Formula	Symmetry	Theory	Result
K6OSe2	#164	r2SCAN+rVV10 shifted to the HSE06 gap	index of refraction at 589 nm for light polarized perpendicular to the c-axis 1.93; refractive index at 589 nm for light polarized along c 1.96
LaPtAl4Ge2	#166	r2SCAN	partial DOS of La 5d states at EF per eV and La atom 0.26; partial DOS of La 4f states at EF per eV and La atom 0.049; partial DOS of Pt 5d states at EF per eV and Pt atom 0.084; partial DOS of Al 3p states at EF per eV and Al atom 0.14; partial DOS of Ge 4s states at EF per eV and Ge atom 0.006; partial DOS of Ge 4p states at EF per eV and Ge atom 0.15
cupric oxide (CuO)	#131	r2SCAN	stiffness coefficient c11 268 GPa; stiffness coefficient c12 57.5 GPa; stiffness coefficient c13 129 GPa; stiffness coefficient c33 409 GPa; stiffness coefficient c44 11.1 GPa; stiffness coefficient c66 4.4 GPa
BiInS2	#12	r2SCAN+rVV10	partial DOS of Bi 6s states at EF per eV and Bi atom 0.00; partial DOS of Bi 6p states at EF per eV and Bi atom 0.086; partial DOS of In 5s states at EF per eV and In atom 0.006; partial DOS of In 5p states at EF per eV and In atom 0.001; partial DOS of S 3p states at EF per eV and S atom 0.009
titanium tritelluride (TiTe3)	#11	r2SCAN+rVV10	average Bader charge of Ti 1.46 e; average Bader charge of Te -0.49 e
Rb2OsI2Br4	#69	r2SCAN+rVV10	number of electrons in occupied 4p states per Rb atom 6.0; Rb 4p-band center vs. VBM (occupied states) -10.58 eV; number of electrons in occupied 5d states per Os atom 6.3; Os 5d-band center vs. VBM (occupied states) -3.25 eV; number of electrons in occupied 5p states per I atom 5.3; I 5p-band center vs. VBM (occupied states) -2.16 eV
RaAc2Mn2O7	#139	r2SCAN+U	magnetic polarization J 0.54 T; spin polarization ratio at the Fermi level 100 %
LiHfPd6	#123	r2SCAN	calculated Eg (with SOC) 0.00 eV
NiPtZn	C2/m	r2SCAN	site-projected magnetic moment of Pt 0.11 Bohr magnetons
BaFeCoAs2	#119	r2SCAN	number of electrons in occupied 5p states per Ba atom 6.0; EF-referenced center of mass of the occupied Ba 5p partial DOS -14.18 eV; number of electrons in occupied 3d states per Fe atom 6.7; EF-referenced center of mass of the occupied Fe 3d partial DOS -3.21 eV; number of electrons in occupied 3d states per Co atom 7.8; EF-referenced center of mass of the occupied Co 3d partial DOS -2.41 eV
KLiInCl3	P21/m	r2SCAN+rVV10	main component Vzz of the EFG tensor at K 0.74 ×10²¹ V/m²; EFG asymmetry (K) 0.87; magnitude of CQ(K) 1.08 MHz; highest nuclear quadrupole resonance frequency of potassium 0.602 MHz; main component Vzz of the EFG tensor at Li 0.064 ×10²¹ V/m²; EFG asymmetry (Li) 0.47
Ni2TeSe	Cm	HSE06	calculated bandgap 0.0 eV
C7H8BBrO3	#2	r2SCAN+rVV10	density-of-states mass of conduction electrons 7.4 m0; conduction band effective density of states Nc at 300 K 5e+20 cm^-3; spacing of the two lowest CBs 0.08 eV; mh* 6.2 m0; hole DOS effective mass 8.2 m0; Nv at 300 K 5.9e+20 cm^-3
LaPtSi	#109	r2SCAN	reflectance (λ = 450 nm) 35 %; reflectance (λ = 550 nm) 40 %; reflectance (λ = 633 nm) 51 %; reflectance (λ = 650 nm) 52 %
MgSiF6	Fm-3m	r2SCAN	density-of-states mass of conduction electrons 0.58 m0; conduction band effective density of states Nc at 300 K 1.1e+19 cm^-3; spacing of the two lowest CBs 4.12 eV; mh* 3.6 m0; hole DOS effective mass 17 m0; Nv at 300 K 1.7e+21 cm^-3
Sr2Mg6IrPt	#225	r2SCAN	nearest-neighbour Mg–Ir distance 2.53 Å; nearest-neighbour Mg–Pt distance 2.55 Å; nearest-neighbour Sr–Mg distance 3.59 Å